compound  symmetry  system  method  remark  result
rutile GeO2  -  S at the O position (S_{O})  hybrid DFT (HSE06)  -  emission width at 300 K (electron capture at charge +1) 0.65 eV
In⁺ + NCO + 2e⁻ product channel in the electron ionization of gas-phase In(NCO)  -  -  CCSD(T)//ωB97X-D3(BJ)  not checked against measurements  thermochemical threshold energy at 0 K 9.95 eV
InP (F-43m) with Si on 3.12% of the In sites (6.1×10²⁰ cm⁻³)  -  periodic array of neutral dopants, at the undoped r2SCAN+rVV10 lattice, no spin-orbit coupling  DFT (r2SCAN)  the same calculation in HSE06 missed its lab check  theoretical change in the band gap on doping (between the host-like band edges) -0.071 eV
non-crystalline HfO2 carrying 6.7 OH per nm² of surface  -  O atom (in C5HF6O2; bonded to C; accepting an H bond from O) of reacted hexafluoroacetylacetone (enol) (split into C5HF6O2 (on Hf) and H (on O)), coverage 0.84 per nm²  HSE06 ΔSCF on r²SCAN+rVV10 geometries  not checked against measurements; one small patch, and a learned potential made the glass; other products may be lower  core-level O 1s binding-energy shift (relative to O bonded to C in gaseous Hhfac) -2.53 eV
(2×1)-reconstructed Si(100) surface with each dimer atom capped by one H  -  Xe atom (no bond to the surface) of reacted XeF2 (split into Xe (with no bond to the surface) and 2 × F (on Si)), coverage 0.85 per nm²  HSE06 ΔSCF on r²SCAN+rVV10 geometries  not checked against measurements; other products may be lower  core-level Xe 3d5/2 binding-energy shift (relative to Xe bonded to 2 F in gaseous XeF2) -4.70 eV
monoclinic ZrO2  P21/c  Cr at the Zr position (Cr_{Zr}), net spin 2 μB at charge 0 and 3 μB at charge -1  DFT (r2SCAN)  the host also self-traps holes; such barriers missed their lab check, and real ones can be far lower  Marcus capture barrier (hole capture at charge -1) 0.01 eV
gaseous C2F5  -  name: pentafluoroethyl radical  B2GP-PLYP-D3(BJ)//ωB97X-D3(BJ)  -  adiabatic ionization energy 9.29 eV; adiabatic electron affinity 1.80 eV
amorphous Al2O3 with 7.2 OH per nm²  -  inhibitor layer of (dimethylamino)dimethyl(3,3,3-trifluoropropyl)silane (bound by SiMe2(C2H4CF3)(NMe2) + H* → SiC5H10F3* + C2H7N), 1.11 nm² cell  optB88-vdW//r²SCAN+rVV10  r2SCAN+rVV10 missed its lab check on layers' densities and losses; one patch of a glass that a learned potential made; the slab has a lower form  saturation coverage (until sites run out or further molecules gain over 0.5 eV less than the first) 2.7 molecules per nm²
Ru(C2H5)(CO)/Ru(0001)  -  -  rev-vdW-DF2  this method missed its lab check; some starts fell apart, so it may be short-lived  formation energy (against Ru(s), CH4(g), H2O(g) and H2(g)) 2.80 eV
bare, distorted (100) surface of cubic TaN  -  As atom (in AsH2; bonded to 2 H, and to 2 Ta of the surface) of reacted AsH3 (split into AsH2 (on Ta) and H (on Ta)), coverage 0.65 per nm²  PBEsol ΔSCF on r²SCAN+rVV10 geometries  its lab check passed, but had no case like this; the thin slab distorts; the surface is metastable, as it has a lower form; the slab is probably too thin, so it may be 0.4 eV off; its calibration, in a metal, may not carry over; other products may be lower  core-level As 3d5/2 binding energy (from the Fermi level, calibrated to one measured line) 41.81 eV
NH2/NH-terminated amorphous Si3N4 (4.3 NH2/nm², 4.3 NH/nm²)  -  reaction N-H* + Ta(NMe2)5 → N-Ta(NMe2)4* + HNMe2 (Ta(NMe2)5 = pentakis(dimethylamido)tantalum), 1.16 nm² cell, gas at 10 Pa  transition-state theory on optB88-vdW//r²SCAN+rVV10  not checked against measurements; its edge-sharing tetrahedra may be unusually reactive; one patch of a glass that a learned potential made; the slab has a lower form  log10 of the rate constant of desorption of the gaseous product in s⁻¹ (250 °C) 12.9
gas-phase dissociative ionization e⁻ + C5Me5 → C9H12 (SMILES CC1=C(C)C(C)=C(C)[C]1) + CH3⁺ + 2 e⁻  -  parent molecule: pentamethylcyclopentadienyl radical  CCSD(T)//ωB97X-D3(BJ)  not checked against measurements  thermochemical threshold energy at 0 K 14.27 eV
splitting of CH3N(CH3)CH2CN(CH3)CH3* into CH3N(CH3)CH2C* + N(CH3)2* on the mixed aluminum/nickel-terminated NiAl(110) surface  -  -  harmonic transition-state theory on r²SCAN+rVV10//rev-vdW-DF2  the same calculation in rev-vdW-DF2 missed its lab check on barriers  log10 of the forward rate constant in s⁻¹ (200 °C) 7.8; log10 of the forward rate constant in s⁻¹ (300 °C) 8.9; log10 of the forward rate constant in s⁻¹ (400 °C) 9.6; log10 of the backward rate constant in s⁻¹ (300 °C, per site at unit coverages) 5.3
transformation of surface-bound Ti(NH2)Br into surface-bound Ti(HBr)(NH) on the nitrogen/titanium-terminated (100) face of TiN  -  -  harmonic transition-state theory on rev-vdW-DF2  this method missed its lab check on barriers  log10 of the forward rate constant in s⁻¹ (200 °C) -17.4; log10 of the forward rate constant in s⁻¹ (300 °C) -11.7; log10 of the forward rate constant in s⁻¹ (400 °C) -7.7; log10 of the backward rate constant in s⁻¹ (300 °C) 11.5
gas-phase dissociative attachment (e + GeH2(NH2)2 → NH2 + GeH2(NH2)⁻)  -  -  CCSD(T)//ωB97X-D3(BJ)  not checked against measurements  thermochemical threshold energy at 0 K 2.24 eV
amorphous HfO2/amorphous In2O3 heterostructure  -  Hf atom (bonded to 5 O at 1.99 to 2.25 Å and 1 N at 2.25 Å; bonded to the added N; 0.6 Å into the amorphous HfO2 from the interface) at an O vacancy with added NH (charge 0; 1.0 Å into the amorphous In2O3 from the interface) in a stack  r²SCAN ΔSCF on HSE06 geometries  atoms' shifts narrowly missed their lab check; one small model of the interface; the frozen core made Hf's shifts 21% too large in test molecules  core-level Hf 4f binding-energy shift (relative to the mean line inside the amorphous HfO2 without the defect) -0.10 eV
rutile SnO2  P42/mnm  Li on Sn's site, charge -3  hybrid DFT (HSE06)  -  distance from Li to O (the 2 nearest O) 2.10 Å; stretching force constant between Li and O (the 2 nearest O) 0.1 eV/Å²; distance from Li to O (the 3rd to 6th nearest O) 2.15 Å; stretching force constant between Li and O (the 3rd to 6th nearest O) -0.3 eV/Å²
Al(N(CH3)2)2Br adsorbed on the Al/Sc-terminated Al3Sc(111) surface  -  -  detailed balance with unit sticking on r²SCAN+rVV10//rev-vdW-DF2  the same calculation in rev-vdW-DF2 missed its lab check on binding energies  log10 of the desorption rate constant in s⁻¹ (200 °C) -3.6; log10 of the desorption rate constant in s⁻¹ (300 °C) 0.4; log10 of the desorption rate constant in s⁻¹ (400 °C) 3.2
the reaction AlF* → Al* + F* on Al/Co-terminated CoAl(110)  -  -  r²SCAN+rVV10//rev-vdW-DF2  this method puts whole depositions too far uphill; the slab's lower magnetic state isn't used  reaction energy (each species adsorbed separately) 1.38 eV
gaseous SnCl(NH2)3⁺  -  doublet, cation of: triamidochlorotin  ωB97X-D3(BJ)  -  zero-point energy 2.077 eV
the reaction SiFI* → SiF* + I* on Si-terminated IrSi(011) (axes b < a < c)  -  -  harmonic transition-state theory on rev-vdW-DF2  this method missed its lab check on barriers; the saddle has no imaginary mode on a rigid slab  log10 of the forward rate constant in s⁻¹ (200 °C) 7.5; log10 of the forward rate constant in s⁻¹ (300 °C) 8.4; log10 of the forward rate constant in s⁻¹ (400 °C) 9.0; log10 of the backward rate constant in s⁻¹ (300 °C, per site at unit coverages) 9.1
an extra Y atom in amorphous W2N  -  relaxed from the largest voids, mean over sites  DFT (r2SCAN)  not checked against measurements; a learned potential made the glass; the glass settled further at some sites  solution energy (against bulk Y) -1.67 eV
rhombohedral BaTiO3  -  Cu at the Ti position (Cu_{Ti}), with the pure elements as reservoirs  hybrid DFT (HSE06)  a hybrid suits this metal reservoir poorly; not checked against measurements  formation energy with Fermi level in mid gap 8.32 eV; most stable charge with Fermi level in mid gap -2 e; formation energy with Fermi level at valence band top (charge -1) 11.60 eV; formation energy with Fermi level at valence band top (charge -2) 12.61 eV; formation energy with Fermi level at valence band top (charge -3) 15.72 eV
wurtzite Al0.67Sc0.33N(0001) capacitor with short-circuited Al(111) electrodes  -  8 cation planes thick, ordered alloy with zigzag chains of the rarer cation, fcc Al strained to fit the film, abrupt single-domain model, with 1 N added for each outermost cation at its top interface, polarized toward the top interface  HSE06 band edges on the r²SCAN+rVV10 line-up  this method missed its lab check; an electrode reconstructed; a band edge is near the Fermi level in r2SCAN+rVV10, so carriers may spill into the film  electron barrier (interface that the polarization points away from) 1.05 eV; electron barrier (interface that the polarization points toward) 0.38 eV; hole barrier (interface that the polarization points away from) 3.03 eV; hole barrier (interface that the polarization points toward) 3.70 eV